HSE06 run on Au2AgZn [R-3m], (11-20) surface, 13.1 Å film finished: calculated energy band gap = 0.00 eV
GFN1-xTB (tight binding) run on GeSi12C [R3m], Ga-on-Ge substitution (GaGe), 1 in 4 finished: mean density of states in a window of roughly ±0.4 eV centred on E_F = 0.129 states/eV per atom
HSE06 run on Hf2TiNi (110) [P4/mmm], 6.6 Å film (remark: doubtful: it includes the strain energy of another functional's geometry) finished: surface energy = 1.78 J m-2
LDA run on ZrIrCuAl (110) [F-43m], 8.9 Å film (remark: doubtful: it includes the strain energy of another functional's geometry) finished: surface energy = 2.07 J m-2
r2SCAN+D3(BJ) run on As2PTe3 [Cm] finished: ρ = 5.973 g/cm^3, mean distance to the closest neighbouring atom = 2.635 Å, lattice parameter a = 46.67 Å, length of lattice vector b = 3.954 Å, cell length c = 6.848 Å, conventional unit cell angle β = 97.19 °
PBEsol run on Zn7Se6Te [Imm2], neutral Zn vacancy (VZn) (site 4 of 4), 28-atom cell, from the pure elements finished: E_form = 3.10 eV
r2SCAN run on BaGeP2 (110) [I-42d], 20.3 Å film finished: electron affinity (EA) = 2.89 eV
HSE06 run on Hf3Pt2PdZnIn2 [Amm2], (010) surface, 12.9 Å film finished: mean density of states in a window of roughly ±0.2 eV centred on E_F = 0.447 states/eV per atom
r2SCAN+rVV10 run on TlSnGaF6 [P3], Sb-on-Sn substitution (SbSn), 1 in 6 (remark: doubtful: it includes the strain energy of another functional's geometry) finished: substitutional energy = 3.12 eV
r2SCAN run on Ti2Ni2GeSi [Pmc21] finished: lattice parameter a = 3.679 Å, length of lattice vector b = 7.036 Å, cell length c = 6.180 Å, ρ = 6.514 g/cm^3, mean distance to the closest neighbouring atom = 2.405 Å, shortest nearest-neighbor distance = 2.282 Å
r2SCAN run on HfSnO4 (001) [P2/c], 10.5 Å film finished: surface energy = 1.70 J m-2
PBEsol run on Mg4Pd6SnPb [C2/m] finished: mean density of states in a window of roughly ±0.4 eV centred on E_F = 0.368 states/eV per atom, shear modulus (VRH average) = 34.32 GPa, isotropic Young's modulus in the Voigt–Reuss–Hill (VRH) scheme = 93.61 GPa, mixing energy relative to Mg2Pd3Sn and Mg2Pd3Pb in the P-3m1 structure = -0.448 meV per atom, ν (Hill average) = 0.364, speed of sound (longitudinal, polycrystalline) = 4.240 km s⁻¹
HSE06 run on MnAu7 [I4/mmm], neutral Au vacancy (VAu) (site 2 of 3), 32-atom cell finished: mean density of states in a window of roughly ±0.4 eV centred on E_F = 0.261 states/eV per atom, total magnetization of the cell = 0.075 Bohr magnetons, highest spin magnetic moment among all atomic sites = 4.628 Bohr magnetons
HSE06 run on Li2TeF6 [P-31m] finished: calculated direct gap E_g,dir = 5.594 eV, reciprocal of the direction-averaged inverse hole effective mass = 1.358 m₀
DD-r2SCANH run on KAuCl2 [P63/mmc], I substituting for Cl, 1 in 16 finished: calculated largest E_g near the Fermi energy = 6.727 eV, calculated energy of the lowest unoccupied state relative to the highest occupied state = 6.727 eV
MACE-MPA-0+D3(BJ) (machine-learned potential) run on Rb4In2S5 [P-1], Zn-on-In substitution (ZnIn) (site 2 of 2), 1 in 8 finished: substitutional energy = 0.28 eV
HSE06 run on Cd4HgSeTe4 (100) [Imm2], 6.8 Å film finished: calculated energy band gap = 2.04 eV
r2SCAN run on Cu2P [Fm-3m] finished: mean density of states in a window of roughly ±0.2 eV centred on E_F = 0.384 states/eV per atom, ⟨v_F⟩ = 7.916 10⁵ m/s
r2SCAN+D3(BJ)-ATM+SOC run on Rh2Al5 [P63/mmc], Sn-on-Al substitution (SnAl) (next to 8 Al and 4 Rh), 1 in 20 finished: mean density of states in a window of roughly ±0.4 eV centred on E_F = 0.209 states/eV per atom
r2SCAN run on wolframite-type ZnWO4, Co-on-Zn substitution (CoZn), 1 in 8 finished: total magnetization of the cell = 3 Bohr magnetons, highest spin magnetic moment among all atomic sites = 2.624 Bohr magnetons
r2SCAN run on Ru4AlGe5 [Amm2] finished: average nearest-neighbor distance around Ge (CN = 14) = 2.832 Å
PBEsol run on MgZn5SeTe5 [P1], Bi-on-Zn substitution (BiZn) (site 1 of 5), 1 in 10 finished: substitutional energy = 1.97 eV
HSE06 run on rock-salt PbSe [Fm-3m], V substituting for Pb, 1 in 16 finished: calculated largest E_g near the Fermi energy = 0.623 eV, calculated energy of the lowest unoccupied state relative to the highest occupied state = 0.623 eV, total magnetization of the cell = 3 Bohr magnetons, highest spin magnetic moment among all atomic sites = 2.767 Bohr magnetons; vs measured: undoped PbSe (cubic, Fm-3m): band gap 0.27 eV (300 K)
r2SCAN run on TiV2Ir [Ama2] finished: E_form = -0.58 eV/atom
PET-MAD-S 1.6 (machine-learned potential) run on MgSc2Pd4Sn (11-20) [R-3m], 9.1 Å film finished: surface energy = 1.23 J m-2
HSE06 run on Fr2NiCl6 (110) [Fm-3m], 7.3 Å film finished: mean distance to the closest neighbouring atom = 2.523 Å, slab thickness d between the centres of the outermost atoms = 6.567 Å, shortest nearest-neighbor distance = 2.206 Å
PBEsol run on La3FeO6 [Cmc21], N-on-O substitution (NO) (site 3 of 4), 4.17% N finished: total magnetization of the cell = 19 Bohr magnetons, highest spin magnetic moment among all atomic sites = 3.741 Bohr magnetons
LDA run on Ru2CoCu [P-6m2], (11-20) surface, 6.5 Å film finished: mean density of states in a window of roughly ±0.2 eV centred on E_F = 1.425 states/eV per atom, spin polarization ratio near the Fermi energy = -3.92 %, highest spin magnetic moment among all atomic sites = 1.581 Bohr magnetons
r2SCAN run on Si9C [I-4], neutral Si vacancy (site 1 of 3), 30-atom cell finished: mean outward displacement of first-shell atoms from the defect site = -0.342 Å, displacement d_max of the most displaced host atom = 0.414 Å
TM run on Sr2MnPt3Si4 [P-4m2], Ga-on-Si substitution (GaSi) (site 3 of 3), 25% Ga finished: mean density of states in a window of roughly ±0.4 eV centred on E_F = 0.522 states/eV per atom, spin polarization ratio near the Fermi energy = -6.04 %, total magnetization of the cell = 2.937 Bohr magnetons, highest spin magnetic moment among all atomic sites = 3.276 Bohr magnetons
r2SCAN run on Sr2ScO3F (100) [P4/nmm], 10.1 Å film finished: electron affinity (EA) = 0.96 eV
PBEsol run on RbLiH2Br4 [I222] finished: calculated energy band gap = 4.40 eV